With r2SCAN meta-GGA, we obtain for Ca₄SiTe₂ (I-42d, No. 122) an elastic shear modulus of 24 GPa and a Young's modulus of elasticity of 59 GPa. With r²SCAN+rVV10, we obtain for Li7BiS2 (Pnma) an elastic shear modulus of 30 GPa and a Young's modulus of elasticity of 70 GPa. Calculations on PdBi2 (I4/mmm) with r²SCAN+rVV10 yield an elastic shear modulus of 17 GPa and a Young's modulus of elasticity of 46 GPa. Calculations on Ba₂Sb (I4/mmm, No. 139) with DFT (PBEsol) yield an elastic shear modulus of 15 GPa and a Young's modulus of elasticity of 38 GPa.